crystal; symmetry; case; theory; remark; result
beta-Si3N4; -; interstitial Ta, net spin 2 μB at charge +1 and 1 μB at charge 0; r2SCAN; such energies were too low in their lab check; "E_em^vert (e⁻ capture, initial q = +1) 1.36 eV; vertical defect-to-conduction-band transition energy, initial charge 0 2.62 eV; vertical PL energy, valence band hole captured by the defect at q = 0 2.37 eV; vertical valence-band-to-defect transition energy, initial charge +1 3.62 eV"
bilayer of α-In2Se3-type Ga2Te3 (fourfold side down) in AbBcA AcCbA stacking; -; sites lettered from the bottom, anions in capitals; r²SCAN+rVV10; "not checked against measurements; rough, as the gap is nearly or fully closed; a layer's own planes slip at some shifts, so it may keep its form only by symmetry"; "E − E(AbBcA BaAcB) 95.28 meV per unit cell; spacing of the atomic planes bounding the van der Waals gap 4.250 Å; Δφ (electrostatic potential in vacuum, above minus below) -1229.3 mV"
cubic NiAl; Pm-3m, cubic; defect complex of Ti_Al with off-centre O_Ni, CsCl type structure, 108-site supercell, 4.50 Å apart, on lattice sites 4.75 Å apart, sharing no host neighbours, O beside 4 Al and 1 Ni; RPBE on rescaled r²SCAN geometries; "not checked against measurements; may include binding to the vacancy beside O"; E_b (positive if bound) 0.050 eV
amorphous In-Ga-Zn oxide (In:Ga:Zn = 1:2:1); -; "O atom (bonded to 3 Ga; 3.85 Å from the defect) at interstitial H (charge +1; as a hydroxyl; nearest metals Ga at 2.5 Å, Ga at 2.5 Å, Zn at 2.9 Å, In at 3.0 Å and In at 3.9 Å)"; r2SCAN; "not checked against measurements; a learned potential made the glass; without the cell's charged background, about 0.2 eV higher per unit of positive charge; with the core hole its sign may differ"; "O 1s BE shift (initial state only) vs. mean O BE of the defect-free film 0.81 eV; initial-state O 1s core-level binding energy shift relative to the same atom in the defect-free structure 0.15 eV"
short-circuited Rh/o-Hf0.5Zr0.5O2/Rh heterostructure (polar Pca2_1 phase, all layers (111)-oriented); -; 10 cation planes thick, ordered alloy, fcc Rh strained to fit the film, abrupt single-domain model, polarization counted from cubic fluorite; HSE06 band edges on the r²SCAN+rVV10 line-up; this method missed its lab check; "Schottky barrier for electrons Φ_Bn (P away from the contact) 2.50 eV; electron barrier height for polarization directed toward the interface 2.60 eV; E_F − E_V at the interface that the polarisation points away from 3.25 eV; hole Schottky barrier height with polarization pointing toward the interface 3.15 eV"
amorphous Ga-Zn oxide (Ga:Zn = 1:1); -; "Zn atom (bonded to 3 O; to 4 O without the defect; 1.89 Å from the defect) at an O vacancy (charge 0; the missing O was bonded to 1 Ga and 3 Zn; nearest metals Zn at 1.6 Å, Zn at 1.6 Å, Zn at 1.9 Å, Ga at 2.2 Å and Ga at 3.2 Å)"; r2SCAN; "not checked against measurements; a learned potential made the glass; with the core hole its sign may differ"; "Zn 1s BE shift (initial state only) vs. mean Zn BE of the defect-free film 0.64 eV; initial-state Zn 1s core-level binding energy shift relative to the same atom in the defect-free structure 0.74 eV"
O vacancy with extra NH, near the a-HfO2/a-In2O3 interface; -; 2.4 Å into the amorphous In2O3 from interface 1; HSE06; "one site in one model; the passivant doesn't stay bonded at the defect; the defect moves or rebonds away from this site"; total spin magnetisation in charge state +6 0.00 μ_B
tetragonal rutile SnO2; -; vacancy–Nb complex (V_{Sn}–Nb_{Sn}), charge -2, spin 1/2, about C1 symmetry, nucleus: O with 3 Sn at 2.07 to 2.08 Å, 2.62 Å from the atom with the most spin; DD-PBE0 on HSE06 geometries; -; "isotropic ¹⁷O hyperfine constant A_iso -12.9 MHz; electron–nuclear dipolar coupling constant T for ¹⁷O (A∥ = A_iso + 2T) -12.0 MHz; ¹⁷O quadrupolar coupling constant C_Q 5.79 MHz; N↑ − N↓ in the atom's Voronoi cell 0.064 electrons"
baddeleyite-type HfO2; -; Cu–Lu complex (Cu_{i}–Lu_{Hf}), charge +1, spin 1/2, about C1 symmetry, nucleus: O with 1 Cu at 1.92 Å and 3 Hf at 2.14 to 2.21 Å, 1.92 Å from the atom with the most spin; r²SCAN on HSE06 geometries; in a test radical the isotropic part was over 25% off the all-electron value; "isotropic ¹⁷O hyperfine constant A_iso -43.7 MHz; electron–nuclear dipolar coupling constant T for ¹⁷O (A∥ = A_iso + 2T) -18.3 MHz"
BP (F-43m) with a substitutional silicon concentration of 2.7×10²¹ cm⁻³ (6.25% of the boron sublattice); -; periodic array of neutral dopants, at the undoped r2SCAN lattice, no spin-orbit coupling; HSE06 on r²SCAN geometries; "not checked against measurements; the Fermi level is uncertain"; Fermi level position with respect to the conduction band edge (E_F − E_c) 0.488 eV
otherwise H-covered Ge(001) with a (2×1) reconstruction; -; reaction F* + H* → HF(g) (recombinative desorption) at the two atoms of one dimer (Ge-F and Ge-H), 2.56 nm² cell; r²SCAN+rVV10; -; "zero-point correction to the activation barrier -0.08 eV; ΔZPE of reaction (to separated products) -0.01 eV"
gaseous Mo(vtms)(CO)4; -; name: tetracarbonyl(vinyltrimethylsilane)molybdenum; ωB97M-V//ωB97X-D3(BJ); "not checked against measurements; a structure keeps a stray imaginary mode"; "IE_v 7.41 eV; vertical electron affinity (VEA) 0.47 eV; AEA 1.41 eV"
amorphous InGaZnO4 with 6.9 OH/nm²; -; band of the O-H stretch of OH bonded to Ga and In (one mode per cell) at the reacting site before the step O-H* + SiH3(NiPr2) → O-SiH3* + HNiPr2, 1.2 nm² cell; rev-vdW-DF2; "such values missed their lab check in r2SCAN+rVV10; one small patch, and a learned potential made the glass"; wave number (harmonic) 3644 cm⁻¹
Si–F bond-breaking reaction of Si(OH)3-F with water in the aqueous phase; -; 1 further explicit water, in pure water, associative path; ωB97M-V/SMD//B3LYP-D4; "this method missed its lab check; the change with temperature is unreliable"; "ΔG‡(80 °C, largest rise from reactants or any earlier minimum) 104.5 kJ mol⁻¹; log₁₀(k_TST/s⁻¹) per bond (pure H₂O, 80 °C) -2.6; ΔG‡(160 °C, largest rise from reactants or any earlier minimum) 117.8 kJ mol⁻¹; log₁₀(k_TST/s⁻¹) per bond (pure H₂O, 160 °C) -1.3"
surface reaction SiHBr3* → SiHBr2* + Br* over ZrSi2(021), Si-terminated, axes c < a < b; -; -; rev-vdW-DF2; not checked against measurements; reaction energy relative to isolated adsorbed species, without coadsorbate interactions -1.77 eV
bare (111)-oriented iridium surface; -; ordered monolayer of the thiol C12H10S (R-SH → RS* + ½ H2, R = biphenyl-4-yl), 5.24 molecules per nm², 2 per cell; rev-vdW-DF2; -; "mean molecule–substrate bond count 3 per molecule; average length of the bonds between the molecule's sulfur and surface iridium 2.34 Å"
La,Ta co-doped antipolar orthorhombic Pbca HfO2 with 6.25% La and 6.25% Ta on the cation sites; -; clamped to the polar phase's (001) plane at +2% biaxial strain, in its own lowest orientation, one quasi-random Hf28La2Ta2O64 cell; r²SCAN+rVV10; -; "volume per cation site 34.23 Å³; σ_in-plane, mean (+ tensile, − compressive) 7.8 GPa"
Ru2Al3; I4/mmm; S migration by the interstitial mechanism, in the fastest direction, within the (001) plane, under 1 bar each of H2S and H2, as if the solution stayed dilute and no compound formed; RPBE + harmonic transition-state theory on rescaled r²SCAN geometries and vibrations; not checked against measurements; "log10 permeability in atoms/(m·s) at 100 °C -43.5; log10 permeability in atoms/(m·s) at 400 °C -15.6; log10 permeability in atoms/(m·s) at 800 °C -2.5"
α-cristobalite SiO2(101) surface with 4.9 single silanol groups per nm²; -; loss peak (mostly the umbrella of CH3 bonded to Si) in the infrared difference spectrum (after less before, reacting groups only, field normal to the surface, 20 cm-1 line width) of the step O-SiMe3* + ZnEt2 → O-ZnEt* + SiMe3Et (earlier: SiMe3(NMe2) binds at O-H and loses NMe2 as HNMe2), 1.6 nm² cell; r²SCAN+rVV10; "not checked against measurements; the product may have lower forms"; integrated IR intensity of a single line as high as the loss peak, per cell 15 km/mol
CuAu-type In0.5Ga0.5As; -; Br_{i} migration, an ordered alloy, path: the lowest for long-range travel within one plane, charge +1; r2SCAN; "a rival form or path lies close; not checked against measurements"; "minimum eigenvalue of ΔP_ij = P_ij(saddle) − ⟨P_ij(ground state)⟩, averaged over orientations, P being the elastic dipole tensor (positive for expansion) -3.0 eV; second-largest eigenvalue of the migration dipole tensor P_sad − ⟨P_gs⟩, ground state averaged over its orientations, positive sign for dilation -1.2 eV; ΔP_max, largest principal elastic dipole of the transition state after subtracting the orientation-averaged ground-state dipole (positive for dilatation of the crystal) 9.4 eV"
amorphous GeSe2; -; reaction Se-Se + H2 → Se-H + H-Se of one molecule with one Se-Se bond, at one 2.41 Å bond picked for a low transition state, with the attacked Se bonded to 1 Ge and 1 Se, and the leaving Se to 1 Se and 1 Ge at an angle of 96° to the bond, at the transition state; r²SCAN+rVV10; a learned potential made the glass; "imaginary vibrational frequency with the remaining glass atoms frozen 319 cm⁻¹; r(Se_attacked···Se_leaving) 4.36 Å; Se–H attack distance (target atom to the attacking atom of the molecule) 1.98 Å; H(attacking)–H(transferred) distance 0.83 Å; d(Se_leaving–H_transferred) 1.99 Å"
rock salt AlN with In on 8.33% of the cation sites and La on 8.33% of the cation sites; -; stress-free, one quasi-random Al40In4La4N48 cell; r²SCAN+rVV10; -; "effective CN of Al 5.1; average bond length of Al 2.021 Å; effective CN of La 5.8; average bond length of La 2.397 Å; effective CN of In 5.6; average bond length of In 2.234 Å"
3C-GaP; -; O dopant on a P site, charge +1; PBEsol (partly with r²SCAN force constants) + T-matrix; "not checked against measurements; the defect's scattering is probably a little low; a charged defect's resonance can depend on the cell's size; rough, as an atom is too loosely held to be harmonic"; lowest frequency of resonant phonon scattering, identified from phase shifts, sharp or broad 1.3 THz
a-Ga-Zn-O (Ga:Zn = 5:1) containing an O_i defect; -; mean over sites; DD-PBE0 + transition-state theory with r²SCAN prefactors; "a learned potential made the glass; not checked against measurements; a lower hop is often missed"; "decimal logarithm of the per-second rate at which the extra oxide ion moves on over the lowest barrier, charge -2, at 100 °C -1.2; decimal logarithm of the per-second rate at which the extra oxide ion moves on over the lowest barrier, charge -2, at 250 °C 3.0; decimal logarithm of the per-second rate at which the extra oxide ion moves on over the lowest barrier, charge -2, at 400 °C 5.3"